GaSiAsTe (space group P3m1) by r2SCAN+rVV10 and r2SCAN => elastic constant C11 114 GPa, elastic constant C12 25.0 GPa, elastic constant C13 13.2 GPa, elastic constant C33 25.0 GPa, elastic constant C44 9.7 GPa, elastic constant C14 -5.5 GPa
Mn2CoSiO4 (space group Cm, monoclinic) by r2SCAN+U and HSE06 => elastic constant C46 -11.8 GPa
Cu3PS4 (space group I-42m, tetragonal) by r2SCAN => elastic constant C11 122 GPa, elastic constant C12 70.3 GPa, elastic constant C13 74.5 GPa, elastic constant C33 119 GPa, elastic constant C44 51.5 GPa, elastic constant C66 49.3 GPa
AgAuCr2Se4 (silver gold chromium selenide) (space group P-6m2, hexagonal) by r2SCAN and PBEsol+U => elastic constant C11 89.0 GPa, elastic constant C12 29.6 GPa, elastic constant C13 47.5 GPa, elastic constant C33 239 GPa, elastic constant C44 3.8 GPa
ZnMnCr4Se8 (zinc manganese chromium selenide) (space group F-43m, cubic) by r2SCAN and HSE06 => elastic constant C11 109 GPa, elastic constant C12 60.4 GPa, elastic constant C44 40.3 GPa
Ca5Ga6O14 (space group Cmc21) by r2SCAN => elastic constant C11 180 GPa, elastic constant C12 71.9 GPa, elastic constant C13 69.5 GPa, elastic constant C22 187 GPa, elastic constant C23 62.4 GPa, elastic constant C33 181 GPa
Bi2GeO5 (space group Cmc2_1, orthorhombic) by r2SCAN => elastic constant C44 41.7 GPa, elastic constant C55 42.4 GPa, elastic constant C66 56.8 GPa
Nb2O13Se4 (space group Pc, monoclinic) by r2SCAN => elastic constant C46 -5.7 GPa
Li3CrO4 (lithium chromium oxide) (space group P2_12_12_1, orthorhombic) by r2SCAN+U and HSE06 => elastic constant C44 32.2 GPa, elastic constant C55 36.3 GPa, elastic constant C66 44.0 GPa
K4Au6S5 (potassium gold sulfide) (space group P-62c, hexagonal) by r2SCAN+rVV10 and r2SCAN => elastic constant C11 37.2 GPa, elastic constant C12 21.4 GPa, elastic constant C13 22.0 GPa, elastic constant C33 37.6 GPa, elastic constant C44 12.2 GPa
HgBeS2 (mercury beryllium sulfide) (space group Pna2_1, orthorhombic) by r2SCAN => elastic constant C11 115 GPa, elastic constant C12 56.0 GPa, elastic constant C13 41.9 GPa, elastic constant C22 127 GPa, elastic constant C23 49.4 GPa, elastic constant C33 152 GPa
wurtzite-stannite ZnCu2GeS4 (space group Pmn2_1, orthorhombic) by r2SCAN => elastic constant C11 133 GPa, elastic constant C12 61.5 GPa, elastic constant C13 46.3 GPa, elastic constant C22 132 GPa, elastic constant C23 47.3 GPa, elastic constant C33 168 GPa
SnV3O9 (tin vanadium oxide) (space group Cc, monoclinic) by r2SCAN+U and HSE06 => elastic constant C46 1.2 GPa
MgScO(BO3) (space group Pmc21) by r2SCAN => elastic constant C44 107 GPa, elastic constant C55 51.4 GPa, elastic constant C66 51.6 GPa
ZnBeO2 (zinc beryllium oxide) (space group I-42d, tetragonal) by r2SCAN => elastic constant C11 279 GPa, elastic constant C12 150 GPa, elastic constant C13 148 GPa, elastic constant C33 216 GPa, elastic constant C44 127 GPa, elastic constant C66 119 GPa
BaAlH5 (barium aluminum hydride) (space group Pna2_1, orthorhombic) by r2SCAN => elastic constant C11 60.3 GPa, elastic constant C12 25.2 GPa, elastic constant C13 29.0 GPa, elastic constant C22 72.9 GPa, elastic constant C23 23.2 GPa, elastic constant C33 69.6 GPa